Simulation summary

With PBE, we obtain for tetragonal GeSc2S4 (I-4m2) a hole mass (harmonic mean over directions) of 0.225 m_e. With PBEsol, we obtain for Sr2ZrSnO6 (C2/m) (remark: doubtful) a hole mass (harmonic mean over directions) of 2.117 m_e. Calculations on orthorhombic Pb2ZrTiO6 (Pmm2) (-1.5% isotropic strain within the (001) plane) with SCAN (remark: doubtful) yield a hole mass (harmonic mean over directions) of 0.521 m_e. Calculations on Pb4Nb2O9 (P-3m1) (at 8 GPa) with PBEsol yield a hole mass (harmonic mean over directions) of 1.601 m_e.